Relaxed structures from a DFT study of an O vacancy holding one H in amorphous Ga-Sn-Zn oxide (Ga:Sn:Zn = 1:2:4)

They can include metastable forms and reference structures, such as a clean host or a free molecule. Learned potentials proposed many of the starting structures, and made any amorphous part.

A periodic cell (Ga10O95Sn20Zn40), relaxed in r2SCAN:
165
Lattice="12.6092 0 0 0 12.6092 0 0 0 12.6092" pbc="T T T"
Zn 3.522 9.431 0.189
Zn 7.02 4.093 0.342
Sn 8.52 6.786 0.346
O 3.691 11.323 0.312
O 12.447 9.512 0.406
O 9.388 10.032 0.447
O 8.222 0.581 0.524
Zn 6.409 12.273 0.62
Zn 9.718 11.932 0.683
O 7.108 8.201 0.891
Zn 10.752 3.253 1.088
O 4.613 6.41 1.121
Ga 2.274 12.18 1.082
O 12.215 1.589 1.345
O 12.339 4.407 1.294
Ga 2.82 6.526 1.469
O 2.573 1.294 1.614
O 3.023 3.91 1.62
O 2.549 8.513 1.642
Sn 4.447 2.348 1.653
Sn 1.214 2.87 1.711
O 6.393 2.984 1.707
O 7.871 5.419 1.738
Ga 11.316 6.062 1.745
O 5.2 0.504 1.909
O 9.721 7.374 1.957
O 6.315 10.717 1.984
Zn 7.874 1.75 2.165
O 0.032 7.242 2.218
Zn 10.03 9.327 2.187
Zn 5.999 5.864 2.3
Sn 0.558 9.254 2.259
O 1.424 11.118 2.32
O 9.692 2.475 2.506
O 9.95 11.973 2.634
Ga 6.752 8.917 2.661
Zn 10.978 1.022 2.824
O 10.574 5.202 3.197
O 2.411 5.959 3.184
Zn 3.314 9.34 3.342
O 8.41 9.65 3.286
O 11.547 9.658 3.375
O 5.031 8.533 3.468
Sn 5.533 11.933 3.507
O 7.437 0.438 3.622
O 4.255 2.708 3.613
O 1.313 3.27 3.619
Ga 3.116 4.271 3.619
Sn 8.854 6.19 3.573
O 7.091 7.204 3.632
Ga 8.497 11.501 3.766
O 5.027 5.293 3.896
O 3.706 11.134 3.931
O 12.338 0.404 4.002
Zn 0.882 6.725 3.961
Zn 1.482 12.041 4.001
O 1.525 8.816 4.096
Zn 10.018 3.555 4.197
Zn 11.352 11.361 4.329
O 8.327 4.506 4.553
Zn 0.659 1.923 4.841
Sn 5.112 7.095 4.885
O 6.69 10.874 4.873
Zn 6.483 4.407 5.037
O 9.769 7.385 4.991
O 2.379 0.779 5.147
Zn 9.047 9.157 5.117
O 5.167 0.485 5.193
O 11.458 2.771 5.189
O 9.614 11.085 5.242
Zn 7.003 1.219 5.513
Sn 3.95 2.12 5.529
O 3.015 3.886 5.503
O 12.606 7.095 5.63
O 0.466 11.051 5.568
O 3.215 7.03 5.689
Zn 3.527 11.891 5.75
Sn 0.47 9.08 5.813
O 5.862 2.867 6.014
O 6.237 6.019 6.194
Zn 2.453 5.396 6.395
O 8.549 1.188 6.539
O 5.32 8.444 6.486
O 7.919 8.897 6.629
O 10.577 4.96 6.673
Sn 10.761 6.983 6.682
Sn 6.355 10.218 6.744
Zn 9.223 12.024 6.904
Sn 11.902 3.395 6.972
O 11.447 8.954 7.1
O 4.537 11.104 7.144
Zn 0.173 12.264 7.106
O 0.595 1.829 7.172
O 0.691 4.816 7.334
Zn 3.434 7.967 7.329
O 3.704 1.635 7.521
Sn 6.997 7.288 7.544
O 1.542 9.059 7.545
O 8.886 6.575 7.72
O 10.977 12.209 7.772
Zn 6.09 2.967 7.887
Ga 9.29 4.737 8.018
O 7.577 11.354 7.959
O 1.859 12.142 8.109
O 3.161 5.693 8.215
Zn 4.74 0.106 8.346
Zn 8.853 1.84 8.296
O 7.882 3.627 8.347
O 10.572 3.013 8.412
Zn 2.889 10.541 8.509
Sn 1.973 1.479 8.676
O 11.429 6.915 8.658
O 6.599 8.923 8.782
O 6.237 1.219 8.979
O 6.324 6.103 9.044
Sn 12.556 8.644 8.952
O 3.803 8.761 9.012
Sn 1.344 5.252 9.154
Zn 8.25 9.85 9.228
Ga 4.636 5.422 9.293
O 5.17 3.674 9.492
O 1.945 3.381 9.583
O 1.393 7.21 9.604
O 12.592 10.51 9.743
O 4.41 11.199 9.712
Sn 10.959 12.017 9.74
O 9.095 0.604 9.856
O 12.492 1.012 9.931
O 9.537 4.96 9.94
O 9.924 10.273 9.91
Zn 7.258 12.276 9.877
Ga 5.384 9.622 10.048
Zn 7.468 4.765 10.114
O 3.36 1.184 10.231
Zn 10.954 3.447 10.239
Ga 3.05 7.832 10.434
O 12.311 4.992 10.461
Sn 10.671 6.461 10.596
Sn 5.627 2.129 10.728
O 3.88 6.193 10.772
O 6.986 10.49 10.823
O 11.821 8.088 10.914
O 9.143 7.711 11.245
Zn 2.787 2.793 11.293
O 7.404 2.997 11.288
Zn 3.955 12.214 11.269
O 2.085 9.105 11.397
O 5.897 0.294 11.471
O 4.789 8.634 11.516
Zn 8.835 1.599 11.576
Zn 10.428 9.368 11.585
Zn 0.721 10.601 11.559
O 7.051 5.738 11.848
O 11.031 12.227 11.809
Sn 12.389 1.159 11.95
O 10.653 2.489 11.854
Zn 5.374 6.805 12.015
O 1.106 2.832 12.208
O 4.468 2.796 12.225
Zn 0.597 4.81 12.205
Zn 0.699 7.896 12.23
O 1.231 12.358 12.166
Zn 7.553 9.74 12.443
O 10.43 5.787 12.6
O 1.693 6.317 12.603

A periodic cell (Ga10HO94Sn20Zn40, charge +1), relaxed in r2SCAN:
165
Lattice="12.6092 0 0 0 12.6092 0 0 0 12.6092" pbc="T T T"
O 10.44 5.764 0.003
O 1.713 6.321 -0.001
Zn 3.522 9.432 0.183
O 3.686 11.323 0.323
Zn 7.039 4.099 0.367
Sn 8.521 6.781 0.35
O 12.457 9.525 0.401
O 9.389 10.039 0.447
O 8.218 0.573 0.514
Zn 6.4 12.248 0.601
Zn 9.716 11.932 0.677
O 7.111 8.2 0.889
Zn 10.769 3.255 1.064
O 4.614 6.4 1.137
Ga 2.267 12.163 1.111
O 12.227 1.574 1.337
O 12.369 4.388 1.305
Ga 2.824 6.546 1.481
O 3.031 3.884 1.648
O 2.549 8.522 1.646
O 2.575 1.271 1.656
Sn 4.438 2.331 1.651
Sn 1.222 2.845 1.719
O 6.37 2.992 1.718
O 7.879 5.415 1.743
Ga 11.327 6.053 1.736
O 5.215 0.506 1.9
O 9.722 7.378 1.952
O 6.319 10.719 1.989
Zn 7.862 1.746 2.141
O 0.036 7.241 2.2
Zn 10.009 9.329 2.188
Zn 6.004 5.858 2.312
Sn 0.549 9.255 2.257
O 1.424 11.117 2.368
O 9.69 2.468 2.466
O 9.942 11.969 2.642
Ga 6.744 8.91 2.651
Zn 10.976 1.006 2.786
O 10.586 5.211 3.195
O 2.392 5.939 3.181
Zn 3.31 9.356 3.341
O 8.39 9.651 3.298
O 11.531 9.646 3.359
O 5.025 8.54 3.468
Sn 5.536 11.94 3.495
O 7.432 0.454 3.623
O 4.22 2.667 3.642
O 1.335 3.197 3.649
Ga 3.128 4.272 3.62
Sn 8.871 6.216 3.567
O 7.085 7.199 3.626
Ga 8.48 11.5 3.773
O 5.021 5.282 3.909
Zn 0.861 6.714 3.946
O 3.726 11.144 3.938
O 12.345 0.387 3.997
Zn 9.977 3.557 4.144
O 1.519 8.813 4.094
Zn 1.449 11.976 4.09
Zn 11.314 11.34 4.31
O 8.339 4.536 4.546
Zn 0.489 1.957 4.807
Sn 5.096 7.107 4.886
O 6.688 10.943 4.905
Zn 6.524 4.468 5.043
O 9.771 7.395 4.998
Zn 9.03 9.157 5.128
H 2.303 0.436 5.155
O 5.121 0.539 5.179
O 11.352 2.772 5.195
O 9.596 11.085 5.248
Zn 7.04 1.182 5.503
O 3.033 3.915 5.515
Sn 4.118 2.267 5.6
O 12.6 7.065 5.628
O 0.384 11.005 5.555
O 3.198 7.034 5.683
Zn 3.524 11.959 5.742
Sn 0.469 9.039 5.813
O 5.978 2.906 6.059
O 6.217 6.04 6.202
Zn 2.412 5.423 6.394
O 5.294 8.462 6.482
O 8.55 1.172 6.568
O 7.889 8.903 6.625
O 10.569 4.963 6.696
Sn 10.754 6.984 6.693
Sn 6.329 10.229 6.755
Zn 9.189 11.993 6.918
O 0.599 1.812 7.02
Sn 11.889 3.401 6.958
O 11.452 8.939 7.106
O 4.521 11.141 7.137
Zn 0.105 12.15 7.12
O 0.685 4.811 7.324
Zn 3.432 7.962 7.328
O 3.591 1.556 7.41
O 1.542 9.05 7.539
Sn 6.987 7.294 7.555
O 8.88 6.589 7.728
O 10.938 12.209 7.791
Zn 6.191 2.962 7.944
Ga 9.298 4.764 8.043
O 7.564 11.337 7.98
O 1.827 12.104 8.017
O 3.163 5.657 8.212
Zn 8.939 1.828 8.301
Zn 4.669 0.127 8.403
O 10.626 2.99 8.434
O 7.943 3.608 8.401
Zn 2.89 10.526 8.483
Sn 1.853 1.426 8.656
O 11.43 6.905 8.669
O 6.589 8.906 8.799
O 6.205 1.213 8.985
O 6.337 6.067 9.034
Sn 12.565 8.628 8.958
O 3.804 8.742 9.01
Sn 1.348 5.234 9.149
Ga 4.641 5.402 9.292
Zn 8.238 9.829 9.252
O 1.898 3.338 9.537
O 5.16 3.645 9.495
O 1.401 7.196 9.591
O 12.588 10.506 9.733
O 4.379 11.175 9.72
Sn 10.939 11.979 9.752
O 9.096 0.586 9.865
O 12.567 0.99 9.894
O 9.917 10.243 9.93
Zn 7.244 12.268 9.861
O 9.56 4.965 9.954
O 3.305 1.118 10.137
Zn 7.496 4.782 10.143
Ga 5.37 9.611 10.057
Zn 10.983 3.47 10.249
Ga 3.052 7.815 10.433
O 12.335 4.995 10.481
Sn 10.694 6.46 10.615
Sn 5.665 2.132 10.754
O 3.884 6.175 10.769
O 6.971 10.486 10.827
O 11.841 8.086 10.924
Zn 2.783 2.735 11.215
O 7.427 3 11.316
O 9.162 7.703 11.263
Zn 3.921 12.211 11.268
O 2.087 9.098 11.388
O 5.877 0.281 11.462
O 4.781 8.617 11.521
Zn 0.741 10.598 11.544
Zn 8.859 1.589 11.575
Zn 10.451 9.356 11.611
O 10.686 2.473 11.837
O 11.049 12.239 11.795
Sn 12.42 1.159 11.929
O 7.051 5.737 11.857
Zn 5.363 6.79 12.025
O 4.428 2.732 12.21
O 1.136 2.815 12.206
Zn 0.643 4.8 12.218
Zn 0.712 7.897 12.242
O 1.244 12.349 12.178
Zn 7.562 9.728 12.432

A periodic cell (Ga10HO94Sn20Zn40, charge +1), relaxed in HSE06:
165
Lattice="12.6092 0 0 0 12.6092 0 0 0 12.6092" pbc="T T T"
O 10.45 5.777 0.004
O 1.716 6.31 0.009
Zn 3.516 9.434 0.168
O 3.666 11.325 0.307
Zn 7.05 4.112 0.382
Sn 8.526 6.779 0.358
O 12.485 9.521 0.406
O 9.397 10.028 0.438
O 8.22 0.57 0.513
Zn 6.395 12.269 0.612
Zn 9.707 11.918 0.678
O 7.12 8.197 0.887
Zn 10.785 3.233 1.062
O 4.612 6.39 1.14
Ga 2.257 12.156 1.108
O 12.227 1.565 1.326
O 12.372 4.373 1.308
Ga 2.825 6.545 1.484
O 2.573 1.261 1.645
O 3.022 3.857 1.638
O 2.549 8.519 1.646
Sn 4.432 2.322 1.652
Sn 1.223 2.821 1.699
O 6.359 2.969 1.691
O 7.879 5.423 1.742
Ga 11.329 6.05 1.731
O 5.204 0.504 1.918
O 9.716 7.373 1.952
O 6.317 10.724 2.003
Zn 7.867 1.742 2.141
O 0.032 7.245 2.19
Zn 10.004 9.322 2.185
Zn 6.003 5.893 2.334
Sn 0.559 9.252 2.256
O 1.442 11.104 2.378
O 9.697 2.467 2.471
Ga 6.746 8.915 2.644
O 9.935 11.968 2.641
Zn 10.977 0.996 2.781
O 10.583 5.229 3.19
O 2.384 5.92 3.175
Zn 3.316 9.355 3.339
O 11.539 9.649 3.329
O 8.384 9.658 3.297
O 5.032 8.52 3.466
Sn 5.543 11.937 3.498
O 7.432 0.448 3.622
O 4.22 2.681 3.635
O 1.33 3.165 3.621
Ga 3.086 4.245 3.607
Sn 8.876 6.228 3.567
O 7.106 7.212 3.621
Ga 8.48 11.5 3.772
O 5.036 5.304 3.932
Zn 0.853 6.718 3.932
O 3.759 11.13 3.946
O 12.325 0.386 4.015
Zn 9.983 3.574 4.134
O 1.514 8.807 4.096
Zn 1.417 11.968 4.095
Zn 11.302 11.323 4.303
O 8.344 4.557 4.54
Zn 0.469 1.963 4.816
Sn 5.098 7.116 4.895
O 6.686 10.961 4.921
O 9.758 7.397 5.013
Zn 6.533 4.493 5.061
Zn 8.997 9.154 5.128
H 2.29 0.419 5.156
O 5.12 0.56 5.16
O 11.362 2.82 5.21
O 9.585 11.082 5.245
Zn 7.041 1.183 5.498
O 3.007 3.888 5.498
Sn 4.134 2.281 5.591
O 12.576 7.074 5.613
O 0.359 10.976 5.554
O 3.22 7.021 5.701
Zn 3.545 11.964 5.729
Sn 0.468 9.022 5.813
O 5.975 2.922 6.073
O 6.232 6.081 6.205
Zn 2.472 5.398 6.423
O 5.285 8.491 6.467
O 8.535 1.167 6.583
O 7.87 8.911 6.636
O 10.578 4.988 6.723
Sn 10.751 6.996 6.696
Sn 6.319 10.237 6.753
Zn 9.184 11.992 6.914
O 0.592 1.849 7.028
Sn 11.897 3.431 6.967
O 11.466 8.926 7.113
O 4.53 11.161 7.142
Zn 0.09 12.087 7.142
O 0.686 4.829 7.332
Zn 3.435 8.018 7.302
O 3.57 1.555 7.375
O 1.534 9.047 7.527
Sn 6.992 7.305 7.566
O 8.877 6.604 7.729
O 10.929 12.197 7.806
Zn 6.214 2.962 7.963
O 7.55 11.33 7.975
O 1.811 12.11 8.018
Ga 9.305 4.79 8.059
O 3.167 5.6 8.247
Zn 8.974 1.845 8.295
Zn 4.643 0.156 8.418
O 10.649 3.009 8.437
O 7.964 3.621 8.408
Zn 2.9 10.548 8.493
Sn 1.837 1.428 8.626
O 11.409 6.925 8.68
O 6.581 8.894 8.8
O 6.191 1.224 9.006
O 6.339 6.061 9.022
Sn 12.572 8.612 8.955
O 3.799 8.754 9.005
Sn 1.348 5.222 9.149
Zn 8.231 9.838 9.236
Ga 4.653 5.396 9.313
O 1.862 3.321 9.532
O 5.183 3.647 9.528
O 1.406 7.184 9.565
O 12.573 10.478 9.725
O 4.388 11.176 9.721
Sn 10.929 11.983 9.758
Zn 7.24 12.274 9.849
O 9.097 0.589 9.859
O 12.543 0.96 9.9
O 9.905 10.262 9.935
O 9.575 4.984 9.961
O 3.263 1.093 10.095
Ga 5.373 9.614 10.055
Zn 7.505 4.795 10.152
Zn 10.998 3.488 10.254
Ga 3.054 7.815 10.413
O 12.348 5.01 10.483
Sn 10.704 6.469 10.626
Sn 5.697 2.143 10.778
O 3.897 6.194 10.769
O 6.974 10.485 10.815
O 11.853 8.077 10.925
Zn 2.77 2.689 11.195
O 7.44 3.005 11.331
O 9.173 7.695 11.28
Zn 3.935 12.222 11.26
O 2.093 9.084 11.374
O 5.882 0.291 11.463
O 4.788 8.627 11.516
Zn 0.742 10.586 11.532
Zn 8.873 1.582 11.574
Zn 10.458 9.356 11.593
O 10.696 2.469 11.83
O 11.034 12.244 11.791
Sn 12.411 1.145 11.923
O 7.062 5.75 11.864
Zn 5.364 6.804 12.037
O 4.412 2.676 12.204
O 1.127 2.795 12.2
Zn 0.645 4.791 12.227
Zn 0.728 7.893 12.245
O 1.217 12.339 12.19
Zn 7.586 9.698 12.399

A periodic cell (Ga10O95Sn20Zn40), relaxed in HSE06:
165
Lattice="12.6092 0 0 0 12.6092 0 0 0 12.6092" pbc="T T T"
O 1.69 6.313 0.003
Zn 3.508 9.44 0.171
Zn 7.014 4.104 0.344
O 3.651 11.335 0.274
Sn 8.528 6.779 0.354
O 12.476 9.513 0.418
O 8.206 0.579 0.532
O 9.38 10.005 0.451
Zn 6.395 12.304 0.62
Zn 9.68 11.906 0.708
O 7.112 8.184 0.895
Zn 10.748 3.261 1.112
O 4.609 6.402 1.122
Ga 2.247 12.182 1.067
O 12.344 4.401 1.3
O 12.207 1.588 1.358
Ga 2.82 6.531 1.468
O 2.566 1.294 1.587
Sn 4.437 2.342 1.629
O 3.007 3.892 1.597
O 2.55 8.519 1.645
Sn 1.209 2.856 1.684
O 6.378 2.962 1.675
O 7.874 5.423 1.737
Ga 11.327 6.069 1.746
O 5.18 0.502 1.915
O 9.719 7.366 1.959
O 6.312 10.712 1.983
Zn 7.875 1.751 2.168
O 0.03 7.259 2.22
Zn 10.03 9.318 2.193
Zn 6.001 5.902 2.316
Sn 0.568 9.265 2.265
O 1.437 11.123 2.333
O 9.693 2.474 2.53
Ga 6.758 8.915 2.657
O 9.942 11.971 2.651
Zn 10.974 1.012 2.833
O 10.575 5.212 3.187
O 2.405 5.95 3.176
Zn 3.326 9.334 3.342
O 8.406 9.652 3.289
O 11.558 9.67 3.359
O 5.044 8.514 3.473
Sn 5.546 11.923 3.49
O 7.437 0.424 3.613
O 4.254 2.732 3.577
O 1.311 3.249 3.584
Ga 3.073 4.253 3.593
Sn 8.866 6.197 3.572
O 7.117 7.213 3.632
Ga 8.498 11.494 3.776
O 5.047 5.317 3.913
O 3.739 11.121 3.923
O 12.324 0.403 4.03
Zn 0.886 6.749 3.958
Zn 1.455 12.044 4.02
O 1.522 8.833 4.108
Zn 10.036 3.572 4.203
Zn 11.346 11.35 4.347
O 8.344 4.528 4.555
Zn 0.661 1.929 4.84
Sn 5.12 7.1 4.898
O 6.691 10.883 4.878
Zn 6.501 4.436 5.042
O 9.772 7.378 5.005
O 2.401 0.789 5.136
Zn 9.027 9.143 5.119
O 5.18 0.497 5.15
O 11.483 2.802 5.209
O 9.604 11.072 5.249
Zn 7.02 1.223 5.489
Sn 3.985 2.126 5.472
O 3.001 3.856 5.478
O 12.6 7.118 5.629
O 0.45 11.046 5.602
O 3.238 7.016 5.702
Zn 3.563 11.903 5.715
Sn 0.474 9.083 5.829
O 5.88 2.874 5.991
O 6.251 6.05 6.202
Zn 2.523 5.366 6.414
O 5.314 8.461 6.477
O 8.539 1.171 6.553
O 7.904 8.89 6.636
O 10.602 4.978 6.697
Sn 10.771 6.989 6.689
Sn 6.352 10.209 6.728
Zn 9.219 12.013 6.91
Sn 11.92 3.413 6.985
O 11.464 8.94 7.116
O 4.547 11.111 7.124
O 0.617 1.858 7.192
Zn 0.158 12.242 7.181
O 0.705 4.82 7.337
Zn 3.438 8.007 7.311
O 3.775 1.636 7.459
O 1.543 9.073 7.548
Sn 7.013 7.283 7.559
O 8.895 6.579 7.724
O 10.954 12.193 7.806
Zn 6.116 2.969 7.874
Ga 9.316 4.747 8.037
O 7.545 11.337 7.953
O 1.862 12.19 8.145
O 3.164 5.658 8.24
Zn 4.8 0.088 8.324
Zn 8.867 1.851 8.294
O 7.903 3.638 8.344
O 10.587 3.03 8.405
Zn 2.895 10.567 8.512
Sn 2.088 1.536 8.573
O 11.42 6.926 8.672
O 6.598 8.892 8.791
O 6.244 1.23 8.98
O 6.331 6.085 9.035
Sn 12.559 8.634 8.961
O 3.801 8.767 9.01
Sn 1.346 5.244 9.149
Zn 8.235 9.854 9.219
Ga 4.646 5.415 9.307
O 5.162 3.664 9.475
O 1.935 3.364 9.559
O 1.395 7.199 9.582
O 12.566 10.487 9.74
O 4.43 11.195 9.694
Sn 10.904 12.04 9.776
O 9.066 0.612 9.87
O 9.894 10.297 9.932
Zn 7.249 12.277 9.895
O 12.294 1.017 9.987
O 9.561 4.958 9.95
Ga 5.385 9.611 10.041
Zn 7.489 4.77 10.121
O 3.382 1.192 10.175
Zn 10.992 3.404 10.244
Ga 3.049 7.83 10.418
O 12.33 4.986 10.454
Sn 10.683 6.452 10.606
Sn 5.616 2.138 10.713
O 3.892 6.208 10.768
O 6.976 10.482 10.821
O 11.825 8.074 10.921
Zn 3.971 12.22 11.24
Zn 2.742 2.727 11.287
O 7.376 3.004 11.285
O 9.156 7.689 11.259
O 2.084 9.095 11.38
O 5.895 0.31 11.458
O 4.789 8.642 11.513
Zn 0.708 10.597 11.546
Zn 8.813 1.612 11.591
Zn 10.421 9.363 11.575
O 10.617 2.501 11.888
O 7.062 5.749 11.854
O 10.982 12.2 11.856
Sn 12.321 1.134 11.979
Zn 5.374 6.816 12.026
O 1.066 2.809 12.196
O 4.436 2.752 12.206
Zn 0.593 4.806 12.212
Zn 0.709 7.901 12.236
O 1.184 12.364 12.168
Zn 7.559 9.708 12.427
O 10.449 5.8 12.608

A periodic cell (Ga10HO94Sn20Zn40, net moment 1 μB), relaxed in r2SCAN:
165
Lattice="12.6092 0 0 0 12.6092 0 0 0 12.6092" pbc="T T T"
O 10.433 5.784 0.011
O 1.714 6.413 0.04
Zn 6.979 4.117 0.326
Zn 3.542 9.526 0.254
O 3.689 11.425 0.314
Sn 8.546 6.779 0.356
O 12.439 9.519 0.44
O 8.194 0.611 0.528
O 9.323 10.025 0.456
Zn 6.402 12.295 0.563
Zn 9.65 11.924 0.698
O 7.087 8.164 0.893
Zn 10.766 3.323 1.077
Ga 2.235 12.204 1.099
O 12.437 4.416 1.166
O 4.646 6.441 1.176
O 12.174 1.595 1.379
Ga 2.851 6.59 1.483
Sn 4.429 2.349 1.615
O 3.006 3.901 1.608
O 2.563 1.291 1.681
Sn 1.195 2.861 1.667
O 6.356 3.05 1.733
O 7.905 5.407 1.746
Ga 11.42 6.037 1.684
O 2.583 8.567 1.688
O 5.251 0.54 1.883
O 9.742 7.399 1.947
O 6.339 10.699 1.932
Zn 7.842 1.789 2.142
Zn 10.034 9.343 2.175
Zn 6.03 5.824 2.326
O 0.052 7.251 2.268
Sn 0.569 9.26 2.276
O 1.419 11.141 2.368
O 9.671 2.486 2.468
Ga 6.762 8.875 2.67
O 9.931 11.948 2.652
Zn 10.927 1.005 2.792
O 10.619 5.18 3.108
O 2.425 5.963 3.185
O 8.401 9.631 3.295
Zn 3.337 9.346 3.378
O 11.543 9.653 3.371
Sn 5.57 11.933 3.443
Sn 8.924 6.222 3.527
O 5.06 8.543 3.521
O 7.452 0.446 3.603
O 4.196 2.69 3.594
O 1.304 3.236 3.604
Ga 3.074 4.265 3.592
O 7.12 7.182 3.634
Ga 8.48 11.476 3.785
O 5.043 5.269 3.926
O 3.774 11.143 3.885
O 12.306 0.398 4.004
Zn 0.909 6.729 3.991
Zn 9.997 3.564 4.128
O 1.538 8.83 4.122
Zn 1.407 11.999 4.084
Zn 11.306 11.337 4.327
O 8.403 4.572 4.564
Zn 0.47 1.987 4.763
Sn 5.097 7.084 4.91
O 6.703 10.927 4.871
Zn 6.583 4.492 5.017
O 9.83 7.378 4.984
H 2.322 0.414 5.104
O 5.159 0.543 5.116
Zn 9.052 9.123 5.121
O 11.353 2.815 5.2
O 9.589 11.057 5.258
Zn 7.075 1.176 5.481
Sn 4.185 2.277 5.527
O 3.016 3.871 5.504
O 0.376 11.018 5.562
O 3.203 7.011 5.689
O 0.039 7.057 5.684
Zn 3.548 11.964 5.669
Sn 0.481 9.053 5.833
O 6.027 2.918 6.012
O 6.245 6.025 6.206
Zn 2.515 5.367 6.462
O 5.29 8.426 6.527
O 8.572 1.159 6.551
O 7.887 8.864 6.606
Sn 10.782 6.989 6.702
Sn 6.339 10.189 6.714
O 10.657 4.973 6.751
O 0.577 1.719 6.877
Zn 9.185 11.976 6.926
Sn 11.904 3.346 6.993
O 11.436 8.963 7.099
O 4.542 11.129 7.061
Zn 0.077 12.2 7.109
O 3.705 1.489 7.311
Zn 3.423 7.906 7.397
O 0.82 4.609 7.463
O 1.543 9.054 7.549
Sn 6.992 7.265 7.586
O 8.912 6.59 7.731
O 10.916 12.185 7.792
Zn 6.175 3.081 7.909
O 7.526 11.332 7.953
O 1.845 12.077 7.985
Ga 9.338 4.758 8.055
O 3.151 5.883 8.239
Zn 4.863 0.09 8.278
Zn 8.878 1.833 8.299
O 10.603 2.985 8.445
O 7.949 3.63 8.354
Zn 2.942 10.55 8.441
Sn 1.996 1.395 8.511
O 11.526 6.908 8.659
O 6.615 8.882 8.825
O 6.268 1.274 8.916
O 6.303 6.019 9.02
Sn 12.529 8.717 8.969
O 3.819 8.841 9.038
Sn 1.272 5.453 9.203
Zn 8.24 9.841 9.245
O 5.061 3.668 9.418
Ga 4.551 5.439 9.407
O 1.39 7.376 9.688
O 4.463 11.259 9.656
O 12.588 10.566 9.751
Sn 10.899 12.028 9.772
O 9.06 0.607 9.875
O 9.933 10.244 9.877
Zn 7.252 12.297 9.881
O 12.286 0.991 9.967
O 9.534 4.979 9.959
O 3.481 1.219 10.13
Zn 7.486 4.824 10.138
Ga 5.411 9.672 10.055
Zn 10.966 3.451 10.28
O 2.27 4.367 10.451
O 12.245 5.029 10.479
Ga 3.072 7.955 10.488
Sn 10.696 6.461 10.626
Sn 5.578 2.142 10.666
O 4.068 6.454 10.823
O 7.028 10.517 10.82
O 11.789 8.137 10.925
Zn 2.753 2.698 11.219
O 9.145 7.695 11.244
Zn 3.977 12.226 11.236
O 7.343 3.034 11.259
O 5.927 0.312 11.411
O 2.116 9.199 11.471
Zn 8.783 1.643 11.577
O 4.876 8.834 11.62
Zn 10.355 9.373 11.589
Zn 0.681 10.616 11.582
O 10.593 2.493 11.884
O 7.062 5.771 11.87
O 10.974 12.171 11.867
Sn 12.305 1.125 11.982
Zn 0.933 4.759 12.048
Zn 5.464 6.99 12.123
O 1.089 2.67 12.185
O 4.445 2.721 12.216
Zn 0.698 7.938 12.214
O 1.187 12.363 12.189
Zn 7.455 9.761 12.494
